MFM capacitor at V = 0 (film: Pca21 ZrO2 (001), both electrodes: Pd (111)), 8 cation planes thick, fcc Pd strained to fit the film, abrupt single-domain model, polarization counted from cubic fluorite, at the interface that the polarization points away from
functional: r2SCAN+rVV10
remark: not checked against measurements; the electrode is strained by up to 5.9%
2D density of O(film)···Pd(electrode) close contacts: 15.0 per nm²
smallest interatomic separation between film-side O and electrode-side Pd: 2.12 Å
average contact length d_avg from oxygen in the film to palladium in the electrode: 2.15 Å
2D density of Zr(film)···Pd(electrode) close contacts: 18.8 per nm²
smallest interatomic separation between film-side Zr and electrode-side Pd: 2.95 Å
average contact length d_avg from zirconium in the film to palladium in the electrode: 3.31 Å

gas-phase dissociative electron attachment e⁻ + GaMe2(O2CH) → GaMe2⁻ + O2CH
functional: PBE0-D3(BJ)//ωB97X-D3(BJ)
remark: not checked against measurements
minimum energy thermochemically required for the reaction at 0 K: 3.99 eV

free pair of neutral oxygen and phosphorus atoms, lowest state identified, spin-unrestricted SCF
functional: scalar-relativistic r2SCAN
expectation value of the S² operator with the atoms 0.8 Å apart: 0.76
expectation value of the S² operator with the atoms 0.9 Å apart: 0.76
expectation value of the S² operator with the atoms 1 Å apart: 0.76
expectation value of the S² operator with the atoms 1.1 Å apart: 0.76
expectation value of the S² operator with the atoms 1.2 Å apart: 0.76
expectation value of the S² operator with the atoms 1.3 Å apart: 0.76

dehydrated a-SiO2 surface carrying free OH groups (1.4 per nm²) alongside strained, exposed Si atoms, surface Si atom (bonded to 4 O, and to S of the adsorbate; 1.5 Å below the adsorbate-free surface's top heavy atom) beside intact adsorbed MeSH, adsorbate coverage of 0.69 per nm²
functional: r2SCAN+rVV10
remark: one small patch, and a learned potential made the glass; the surface is metastable, as it has a lower form
shortest Si–O bond: 1.69 Å
distance from Si to its farthest bonded O neighbor: 1.73 Å
bond length between surface Si and adsorbate S: 2.33 Å

bare copper(111), reaction SiMe3(NMe2) → C5H14NSi* + H* (by C-H scission; SiMe3(NMe2) = (dimethylamino)trimethylsilane), surface cell area 0.88 nm²
functional: r2SCAN+rVV10
atoms-in-molecules (AIM) charge of the reacting Cu atom at the transition state: 0.07 e
atoms-in-molecules (AIM) charge of the reacting C atom at the transition state: 0.58 e
atoms-in-molecules (AIM) charge of the reacting H atom at the transition state: -0.28 e

tetragonal W2N (#141), Ta diffusion via vacancies, replacing tungsten, with a tungsten-site vacancy as its partner
functional: r2SCAN
remark: not checked against measurements; may be off by 1 eV or more, as the host rearranges round the W vacancy; the host's order may not be its lowest; the ideal crystal is unstable in this method
E_b(solute–vacancy), with E_b > 0 for attraction: 0.73 eV

β-Si3N4(0001) with 6.0 Si-H/nm² and 6.0 NH/nm², reaction Si-H* + HfCl4 → Si-Cl* + HfHCl3, at a gas pressure of 10 Pa, in a 1.50 nm² simulation cell
functional: transition-state theory on HSE06-D3(BJ)//r2SCAN+rVV10
remark: r2SCAN+rVV10 missed its lab check on sticking probabilities
log10 of the site-normalized net reaction rate in s⁻¹ at 150 °C, with competing channels neglected: -9.8
log10 of the site-normalized net reaction rate in s⁻¹ at 250 °C, with competing channels neglected: -8.2
log10 of the site-normalized net reaction rate in s⁻¹ at 350 °C, with competing channels neglected: -7.0
log10 of the site-normalized net reaction rate in s⁻¹ at 450 °C, with competing channels neglected: -6.2

rutile SnO2 (#136), O interstitial, charge +1, spin 1/2, about C1 symmetry, nucleus: O with 1 O at 1.31 Å and 2 Sn at 2.09 to 2.34 Å, part of the defect and with the most spin, mean of 2 alike
functional: PBEsol on HSE06 geometries
a_iso(¹⁷O): -20.9 MHz
uniaxial hyperfine constant b of the oxygen-17 nucleus (A∥ = a + 2b): -70.9 MHz
Voronoi atomic spin population ρ: 0.407 electrons

vinyltrimethylsilane adsorbed on hydroxylated α-Al2O3(0001), with 15.3 bridging OH per nm², molecular adsorption, coverage 0.73 nm⁻²
functional: r2SCAN+rVV10
adsorbate charge state from Bader charge analysis (net charge, electron gain negative): 0.01 e
vacuum energy level shift on adsorption: -0.01 eV

freestanding ZrO2 membrane with (110) faces and 6 cation layers, derived from the tetragonal P42/nmc polymorph, indices based on a 3.6 × 3.6 × 5.2 Å unit cell, -1.5% in-plane biaxial strain, no adsorbates
functional: one-shot HSE06 on r2SCAN+rVV10 orbitals and geometries
remark: this method missed its lab check; it may have no barrier to the lower form; only metastable; the k-mesh can miss a band edge
E_vac − E_VBM(bulk) averaged over both surfaces: 8.93 eV

*COOH → *COH + *O over Ru(10-11)
functional: harmonic transition-state theory on rev-vdW-DF2
remark: this method missed its lab check on barriers
log10 of the forward rate constant in s⁻¹ at 200 °C: 6.2
log10 of the forward rate constant in s⁻¹ at 300 °C: 7.4
log10 of the forward rate constant in s⁻¹ at 400 °C: 8.3
log10 of the reverse rate constant in s⁻¹ at 300 °C, per site at unit coverages: -2.3

monoclinic AlCu (#12), vacancy on the Cu sublattice, 4i Wyckoff site of Cu, closest atom Al at a distance of 2.38 Å, unit cell with β = 125°
functional: RPBE + dilute-defect thermodynamics
remark: not checked against measurements
effective E_f of the defect in stoichiometric material at low T: 0.50 eV

one Fe atom on free-standing monolayer h-BN with a 21.8° tilt boundary of pentagons and heptagons, with N-N bonds
functional: HSE06+rVV10 on r2SCAN+rVV10 geometries
remark: not checked against measurements; a trap on the path costs more to leave; from below, a trap on the path costs more to leave
penetration barrier from above, relative to the landing site: 1.09 eV
E_a for penetration of the sheet from below, from the landing site: 1.04 eV

P21/c monoclinic phase of ZrO2 with Ga dopants on 12.5% of cation sites and Nb co-dopants on 12.5%, fully relaxed, single Zr24Ga4Nb4O64 SQS
functional: HSE06
remark: not checked against measurements
shortest lattice parameter of the pseudocubic cell: 5.093 Å
pseudocubic lattice parameter b_pc, with a_pc ≤ b_pc ≤ c_pc: 5.104 Å
maximum pseudocubic lattice parameter: 5.333 Å

gaseous ReI5, name: rhenium pentaiodide
functional: ωB97M-V without VV10//ωB97X-D3(BJ)
electric dipole moment: 0.01 D

Cu2O(100) with 5.6×10¹⁴ cm⁻² bridging OH (copper native oxide model), reaction [C4H9S]* + MoCl5 → Cl* + [C4H9S]MoCl4 at a full inhibitor layer of butanethiol (bound by BuSH + OH* → C4H9S* + H2O; 5.6 per nm²), surface cell area 1.43 nm²
functional: r2SCAN+rVV10
remark: not checked against measurements; a higher saddle may lie on the way; a surface atom is drawn up, over an unknown barrier; from a constrained structure, not a true saddle; includes a rearrangement of the surface; the top may be a constrained point on the way into the layer
E_TS − E(separated reactants): 1.43 eV

amorphous InGaZnO4 with 6.9 OH per nm², surface Ga atom (bonded to 3 O, and to N of the adsorbate; 1.0 Å below the adsorbate-free surface's top heavy atom) beside the adsorbed product of the step O-H* + Ti(NMe2)4 → O-Ti(NMe2)3* + HNMe2, coverage 0.86 per nm²
functional: PBEsol ΔSCF on r2SCAN+rVV10 geometries
remark: its lab check passed, but had no case like this; one small patch, and a learned potential made the glass; the surface is metastable, as it has a lower form; the product may have lower forms
ΔBE(Ga 2p3/2) vs. the substrate peak: 0.19 eV

gas-phase reaction Rh(CH2CHCH2)3 → Rh(CH2CHCH2) + CH2CHCH2CH2CHCH2
functional: transition-state theory on r2SCAN-D4//PBE0-D3(BJ) with Lindemann falloff
remark: the same calculation in ωB97M-V missed its lab check on main-group rates; the saddle lies below the separated products
log10 k (s⁻¹) at 300 °C in 100 Pa N2: -2.6

the aqueous reaction H2O2 + [Si(OH)3(OIn(OH)3)]⁻ → [In(OH)3(OOH)]⁻ + Si(OH)4, undissociated molecules at 1 mol/L in pure water, no explicit solvent
functional: ωB97M-V/SMD//B3LYP-D4
remark: checked against only a few measurements
Δ_rG(25 °C): 23.0 kJ mol⁻¹
electronic reaction energy: 39.8 kJ mol⁻¹

zinc-blende InP (F-43m), N on P's site next to a vacancy of In, in its lowest form at each charge
functional: HSE06
defect relaxation volume in charge state -3 at E_F = E_VBM: -31.9 Å³
relaxation volume of the defect with charge -3, electron chemical potential at the CBM: -74.4 Å³
change in formation energy per unit tensile biaxial strain in the (001) plane for charge state -3 with the Fermi level at the valence band maximum: 128 meV/%
minimum ∂E_form/∂ε over orientations, uniaxial tension along [110] with lateral relaxation, charge state -3, Fermi level at E_v: 44 meV/%
upper limit over orientations of the formation energy vs. tensile strain slope, uniaxial stress along [110], charge -3, Fermi energy at the valence band edge: 83 meV/%

gas-phase reaction SiH3(NsBu2) → SiH(NsBu2) + H2
functional: r2SCAN-D4//PBE0-D3(BJ)
remark: the same calculation in ωB97M-V missed its lab check
ΔH‡_298K for a single step: 229.9 kJ mol⁻¹

bimolecular gas-phase exchange NbF5 + SiH(CH3)3 → NbHF4 + SiF(CH3)3
functional: ωB97X-D3(BJ)
ΔS‡(298 K, 1 bar) relative to separated reactants on the singlet surface: -164.5 J/(mol K)
vibrational zero-point component of Δ‡H on the singlet PES referenced to the separated reactants: 4.3 kJ mol⁻¹

gas-phase dissociative electron attachment e⁻ + (CH2SiCl2)2 → C2H3Cl4Si2 (SMILES Cl[Si]1(Cl)[CH][Si](Cl)(Cl)C1) + H⁻, parent molecule: 1,1,3,3-tetrachloro-1,3-disilacyclobutane
functional: ωB97M-V//ωB97X-D3(BJ)
remark: not checked against measurements
minimum energy thermochemically required for the reaction at 0 K: 3.48 eV

product complex of the vapor-phase ligand redistribution AlCl3 + Al(CH3)3 → Al(CH3)Cl2 + Al(CH3)2Cl, S = 0
functional: ωB97X-D3(BJ)
distance between the Al and Cl atoms that become bonded in the reaction: 2.31 Å
Al-Cl MBO (bond formed on reaction): 0.59